Computed values

Calculations on a loss peak (mostly the O-H stretch of OH bonded to Hf) in the infrared difference spectrum (after less before, reacting groups only, field normal to the surface, 20 cm-1 line width) of the step O-H* + WF6 → O-WF5* + HF on OH-covered monoclinic HfO2(-111) (2.3 terminal OH nm⁻², 2.3 bridging OH nm⁻²) (1.3 nm² cell) with r²SCAN+rVV10 (remark: such values missed their lab check in r2SCAN+rVV10; the product may have lower forms) yield a harmonic frequency of 3809 cm^-1.
With r²SCAN+rVV10, we obtain for Cu on Mo's site in 2H-MoS2 (space group P63/mmc) a Bader charge of the Cu atom in charge state 0 of 0.67 e, a Bader charge of the Cu atom in charge state -1 of 0.67 e and a Bader charge of the Cu atom in charge state -2 of 0.66 e.
Calculations on NH(a) → H(a) + N(a) on the Ru(0001) surface with a preadsorbed NH layer of areal density 9.8 nm⁻² (1.02 nm² cell) with harmonic transition-state theory on rev-vdW-DF2 (remark: this method missed its lab check on clean surfaces' barriers; the layer rearranges into a higher form than its reference, and a lower one may exist) yield a log₁₀ of the forward rate constant kf (s⁻¹) at 200 °C of 2.5, a log₁₀ of the forward rate constant kf (s⁻¹) at 300 °C of 4.4, a log₁₀ of the forward rate constant kf (s⁻¹) at 400 °C of 5.8 and a 300 °C reverse rate constant per site at unit coverages, log10(k/s⁻¹) of 6.6.
With r²SCAN+rVV10//rev-vdW-DF2, we obtain for a 1,5-cyclooctadiene (cod) adlayer on Rh(111) (1.01 nm² cell, cod: 1,5-cyclooctadiene) (remark: not checked against measurements; at best metastable in rev-vdW-DF2; a forced packing, past saturation; the slab's lower magnetic state isn't used) an adsorption energy per adsorbate averaged over the adlayer, 5.0 per square nanometre, negative if bound of 0.84 eV.
Calculations on rhodium at the tungsten position (Rh_W) in 2H-tungsten(IV) sulfide with HSE yield a FWHM at 300 K of the luminescence from electron capture by a centre of charge 0 of 0.20 eV.
Calculations on a W atom (bonded to 10 W at 2.64 to 3.25 Å and 1 Hf at 2.70 Å; in the electrode's outer plane) in a stack of amorphous HfO2 between W(110) electrodes with LAK ΔSCF on r²SCAN geometries (remark: atoms' shifts narrowly missed their lab check; one small model of the interface; the stack has a lower, rebuilt form) yield a W 4f7/2 BE (vs. EF, calibrated to one measured line) of 30.54 eV and a W 4f core-level shift relative to the mean binding energy inside the electrode of -0.62 eV.
With r²SCAN+rVV10, we obtain for a free-standing (111) film of 6 cation layers cut from polar orthorhombic (Pca21) Hf0.5Zr0.5O2 (polar axis c, Hf and Zr in alternate planes, 1×2 cell, with 2 × (OH⁻ added on the positive face and H⁺ added on the negative face) per 91 Å² cell) (remark: not checked against measurements) an effective coordination number (ECoN) of cation layer 1 from the positive polar face of 6.0, an effective coordination number (ECoN) of cation layer 2 from the positive polar face of 6.7, an effective coordination number (ECoN) of cation layer 3 from the positive polar face of 6.8, an effective coordination number (ECoN) of cation layer 4 from the positive polar face of 6.8, an effective coordination number (ECoN) of cation layer 5 from the positive polar face of 6.8 and an effective coordination number (ECoN) of cation layer 6 from the positive polar face of 5.9.
With r²SCAN, we obtain for an O atom (neighbours In at 2.09 Å (which has 6 O), In at 2.14 Å (6 O), In at 2.23 Å (5 O); 2.82 Å from the defect) at interstitial H (charge -1; as H on metal; nearest metals Zn at 1.7 Å, In at 1.9 Å, Zn at 2.5 Å, Zn at 3.2 Å and In at 3.3 Å) in a-InZnO (In:Zn = 1:1) (remark: such values missed their lab check; a learned potential made the glass; usually not the lowest form at this charge) a ¹⁷O QCC (C_Q) of 4.19 MHz and an electric field gradient asymmetry parameter of 0.23.
Calculations on the reaction CH2CC* → CHCC* + H* on Si-terminated NiSi2(111) with rev-vdW-DF2 (remark: this method missed its lab check) yield a barrier height from the adsorbed reactant to the transition state of 1.60 eV.
With r²SCAN on HSE06 geometries, we obtain for a copper interstitial (Cu_i) in low quartz (silicon(IV) oxide) (charge +2, spin 1/2, about C1 symmetry, nucleus: Cu with 4 O at 1.89 to 2.26 Å, part of the defect and with the most spin) (remark: transition-metal guests' couplings missed their lab check; the orbital term is left out, and may be large) a dipolar ⁶³Cu hyperfine coupling A_dip (A∥ = A_iso + 2A_dip) of 264 MHz.
Calculations on the reaction HfCp(NMe2)3 → C11H22HfN3* + H* (by C-H scission; HfCp(NMe2)3 = (cyclopentadienyl)tris(dimethylamido)hafnium) at a full inhibitor layer of butylamine (bound by BuNH2 → C4H10N* + ½ H2; 6.1 per nm²), less one molecule per cell, on bare (111) face of copper (1.48 nm² cell, gas at 10 Pa) with transition-state theory on r²SCAN+rVV10 (remark: not checked against measurements; a higher saddle may lie on the way; a surface atom is drawn up, over an unknown barrier; an unconfirmed saddle; with estimated vibrations) yield an Arrhenius activation energy of the reaction from the adsorbed state at 250 °C of 2.43 eV, a log10 of the pre-exponential factor for the reaction from the adsorbed state in s⁻¹ at 250 °C of 12.7, a log10[k(250 °C)/s⁻¹] for the adsorbed precursor state reacting of -10.7 and a log10 of the reaction probability per surface collision at 250 °C of -25.4.
With GGA-PBEsol, we obtain for the band of the bend of SiH bonded to three Si (8 modes per cell) at the reacting site before the step Si-H* + SiCl4 → Si-SiCl3* + HCl on Si(100)-(2×1), with one H on each dimer atom (1.2 nm² cell) (remark: not checked against measurements; rough, from few k-points) an in-plane infrared intensity Ix + Iy per cell of 2300 km/mol.
With r²SCAN, we obtain for Ta substituting for Cu at the (101)[010] symmetric tilt grain boundary in θ-CuAl2 (one solute atom per 0.92 nm²) (remark: not checked against measurements; a lower structure of the clean boundary exists; the solute relaxes over 1 Å off that site) an E_seg at the most stable segregation site, relative to a substitutional site in bulk CuAl2 (negative if bound) of -0.72 eV.
With HSE06 on r²SCAN geometries, we obtain for an In atom (bonded to 6 O; to 4 O without the defect; 2.56 Å from the defect) at interstitial H (charge -1; as a hydroxyl; nearest metals Zn at 2.5 Å, In at 2.6 Å, In at 2.6 Å, In at 3.0 Å and In at 3.3 Å) in amorphous mixed oxide of indium, gallium and zinc in the atomic proportions 10:1:1 (remark: such values missed their lab check, which had only other elements; a learned potential made the glass; it may ionize in a larger cell; metals trap two of the electrons, and in HSE06 such forms are almost never as stable as charge +1) a quadrupole coupling constant C_Q of ¹¹⁵In of 393 MHz.
Calculations on a tantalum interstitial (Ta_i) in 4H-carborundum (in its lowest form at each charge) with HSE (remark: not checked against measurements) yield a change in defect formation energy at -1.5% volumetric strain under hydrostatic deformation, charge state +3, Fermi level at the VBM of 396 meV, a change in defect formation energy at +1.5% volumetric strain under hydrostatic deformation, charge state +3, Fermi level at the VBM of -382 meV, a change in defect formation energy at -2% biaxial strain in the (001) plane for charge state +3, with the Fermi level at the VBM of 1018 meV, a change in defect formation energy at +2% biaxial strain in the (001) plane for charge state +3, with the Fermi level at the VBM of -501 meV, an E_form(ε = -1%) − E_form(ε = 0), uniaxial σ ∥ [100], q = +3, EF = EV, lowest-energy orientation of 348 meV and an E_form(ε = +1%) − E_form(ε = 0), uniaxial σ ∥ [100], q = +3, EF = EV, lowest-energy orientation of -68 meV.
Calculations on gaseous ReO3(NEt2) with PBE0-D3(BJ) yield a central-atom-to-ligand Re-O distance of 1.700 angstrom, a central-atom-to-ligand Re-N distance of 1.889 angstrom, a partial charge on the central Re from IAO population analysis of 2.01 e and a QTAIM atomic charge q(Re) at the central atom of 2.85 e.
With HSE, we obtain for antimony at the silicon position (Sb_Si) in beta-trisilicon tetranitride (space group P63/m, No. 176) (net spin 0 μB at charge +1 and 1 μB at charge 0) (remark: one charge is never the lowest (negative U)) a (+1/0) level relative to the valence band maximum of 3.41 eV and a (+1/0) level's depth below the conduction band minimum of 2.36 eV.
With transition-state theory with Eckart tunneling on CCSD(T)//ωB97X-D3(BJ), we obtain for the reaction MoO2F2(g) + SiH2Cl2(g) → MoO2(SiHCl2)F(g) + HF(g) (remark: not checked against measurements; its basis overbinds saddles with such heavy atoms, so the barrier is probably too low) a log10(k∞/cm³ molecule⁻¹ s⁻¹) at 100 °C of -38.1, a log10(k∞/cm³ molecule⁻¹ s⁻¹) at 200 °C of -33.0, a log10(k∞/cm³ molecule⁻¹ s⁻¹) at 300 °C of -29.7 and a log10(k∞/cm³ molecule⁻¹ s⁻¹) at 400 °C of -27.4.
With HSE, we obtain for a boron–nitrogen defect pair (B_Ga–N_i) in wurtzite gallium mononitride (space group P63mc, No. 186) (charge +2, spin 1/2, about Cs symmetry, nucleus: N with 2 N at 1.39 Å and 1 B at 1.45 Å, part of the defect and with the most spin) a ¹⁴N principal hyperfine coupling constant (smallest in magnitude) of 4.31 MHz, a ¹⁴N HFC principal value Aii (second largest in magnitude) of 4.48 MHz, a principal ¹⁴N hyperfine coupling constant of largest magnitude of 105 MHz and a core-polarization contribution to the ¹⁴N isotropic hyperfine coupling constant of -34.1 MHz.
Calculations on the gas-phase ion-pair formation e⁻ + ZnEt(NHtBu) → Zn(NHtBu)⁻ + C2H5⁺ + e⁻ with PBE0-D3(BJ)//ωB97X-D3(BJ) (remark: not checked against measurements) yield a thermodynamic threshold (T = 0 K) of 9.82 eV.
Calculations on an As dangling bond (backed by one As, one Ga and one In) near the interface of Al2O3 on As-terminated In0.5Ga0.5As(001) (1.4 Å into the In0.5Ga0.5As from interface 2, the lower As-terminated (001) face of In0.5Ga0.5As against Al2O3, total charge 0, reaction: among the atoms of As• + H2O, a step that breaks O-H and forms As-H) with r²SCAN (remark: one path at one site in one model; a more direct path may be much lower; not checked against measurements) yield an activation energy of the reverse reaction of 0.32 eV.
Calculations on V_O in amorphous In-Ga-Zn-O (In:Ga:Zn = 1:2:1 at. ratio) (171-atom sample no. 1) with DD-PBE0 + transition-state theory with r²SCAN prefactors (remark: a learned potential made the glass; not checked against measurements) yield a log10 D_eff [cm²/s] (T = 100 °C, EF = CBM, trapping at q = 0) of -28.9, a log10 D_eff [cm²/s] (T = 200 °C, EF = CBM, trapping at q = 0) of -22.7, a log10 D_eff [cm²/s] (T = 300 °C, EF = CBM, trapping at q = 0) of -18.7 and a log10 D_eff [cm²/s] (T = 400 °C, EF = CBM, trapping at q = 0) of -15.8.
Calculations on a nitrogen interstitial (N_i) in monoclinic zirconium(IV) oxide (space group P21/c, No. 14) (in its lowest form at each charge) with HSE (remark: the supercell may bias an open shell's anisotropy; not checked against measurements) yield a change in defect formation energy at -1.5% volumetric strain under hydrostatic deformation, charge state +2, Fermi level at the VBM of 85 meV, a change in defect formation energy at +1.5% volumetric strain under hydrostatic deformation, charge state +2, Fermi level at the VBM of -115 meV, a change in defect formation energy at -2% biaxial strain in the (001) plane for charge state +2, with the Fermi level at the VBM of 142 meV, a change in defect formation energy at +2% biaxial strain in the (001) plane for charge state +2, with the Fermi level at the VBM of -204 meV, a strain-induced shift in formation energy for charge state q = +2 with EF at the valence band maximum, uniaxial stress along [100], ε = -1% of -12 meV and a strain-induced shift in formation energy for charge state q = +2 with EF at the valence band maximum, uniaxial stress along [100], ε = +1% of 6 meV.
With scalar-relativistic r²SCAN, we obtain for a free pair of neutral rubidium and tungsten atoms (lowest electronic state found) a highest occupied orbital eigenvalue εH at 0.8 Å of -4.64 eV, a highest occupied orbital eigenvalue εH at 0.9 Å of -4.51 eV, a highest occupied orbital eigenvalue εH at 1 Å of -4.94 eV, a highest occupied orbital eigenvalue εH at 1.1 Å of -4.18 eV, a highest occupied orbital eigenvalue εH at 1.2 Å of -4.06 eV and a highest occupied orbital eigenvalue εH at 1.3 Å of -4.32 eV.
Calculations on an In atom (neighbours O at 2.02, 2.06, 2.06 and 2.09 Å; nearest metal Ga at 3.29 Å; 2.39 Å from the defect) at an O vacancy (charge +2; the missing O was bonded to 1 In, 1 Ga and 1 Zn; nearest metals Ga at 2.1 Å, In at 2.4 Å, Zn at 2.4 Å, Zn at 2.8 Å and In at 3.2 Å) in amorphous InGaZnO4 of low density (5.24 g/cm³) with HSE06 on r²SCAN geometries (remark: such values missed their lab check, which had only other elements; a learned potential made the glass) yield a quadrupole coupling constant C_Q of ¹¹⁵In of 399 MHz and an electric field gradient asymmetry parameter of 0.10.
With r²SCAN+rVV10, we obtain for the short-circuited W(110)/Pca2_1-Hf0.5Zr0.5O2(001)/W(110) heterostructure (8 cation planes thick, ordered alloy, bcc W strained to fit the film, abrupt single-domain model, polarization counted from cubic fluorite, with 1/6 O removed for each outermost cation at its top interface, at the top electrode) (remark: this method missed its lab check; includes any change in the interface's bonding) a change in electron barrier height on polarisation reversal (pointing away from the electrode minus towards it) of -0.18 eV, a change in electron Schottky barrier height on polarization reversal, scaled to a thick film (P away from minus toward the electrode) of -0.17 eV and an effective screening length of the electrodes of -0.014 angstrom.
Calculations on an In atom (with a share of the trapped electrons; neighbours O at 2.10, 2.12, 2.21, 2.30 and 2.40 Å; nearest metal In at 2.80 Å; 2.69 Å from the defect) at interstitial H (charge -1; as a hydroxyl; nearest metals In at 2.7 Å, In at 2.7 Å, In at 2.7 Å, In at 2.8 Å and In at 2.9 Å) in a-InGaO (In:Ga = 3:1) with HSE06 ΔSCF on r²SCAN geometries (remark: not checked against measurements; a learned potential made the glass; it may ionize in a larger cell; metals trap two of the electrons, and in HSE06 such forms are almost never as stable as charge +1; without the cell's charged background, about 0.2 eV higher per unit of positive charge) yield an In 3d XPS binding energy shift vs. the mean over In atoms in the defect-free film of -0.96 eV.
Calculations on wurtzite ZnO:La with 12.5% cation-site substitution and 6.25% of cation sites vacant for charge compensation (stress-free, one quasi-random Zn39La6O48 cell) with HSE (remark: not checked against measurements) yield a longitudinal bulk acoustic wave velocity along the c axis, open circuit of 5.66 km s⁻¹.
Calculations on H interstitial near the Si(001) interface with Si4O5N2 (1.3 Å into the Si from interface 1, bonded to 1 Si at charge +1, bonded to 1 Si at charge -1) with r²SCAN (remark: one site in one model; includes a wider rearrangement of the stack; a lower state of another sort isn't counted; not converged with the cell's size; its depth differs with its charge; the same calculation in HSE06 missed its lab check) yield a Hubbard U of the defect level, U_eff, with q = 0 as the middle charge state of -1.37 eV.
With r²SCAN+rVV10, we obtain for a rearranged form of fluorinated β-Ga2O3(010), with terminal F and bridging F, after adsorbing 0.7 HF per nm² (1.37 nm² cell) (remark: a rebuilt layer, which a real surface needn't reach; from a provisional projection) a mean back-bond ICOHP before the modification step for surface gallium that takes up 1 added F (only bonds to fluorine and oxygen that remain intact) of -4.28 eV and an average ICOHP of intact back bonds to F and O after modification, for surface Ga bonded to 1 added F of -3.19 eV.
With ωB97M-V//ωB97X-D3(BJ), we obtain for the gas-phase dissociation C2HCl3⁺ → CHClCCl + Cl⁺ (parent molecule: trichloroethylene) (remark: not checked against measurements) an energy of dissociation at 0 K of 7.64 eV.
With r²SCAN, we obtain for a stack of pseudomorphic Ge on Si0.25Ge0.75(001) (interface 2) (remark: the same calculation in HSE06 missed its lab check) a valence band offset (VBM of Ge less that of Si0.25Ge0.75) of 0.22 eV.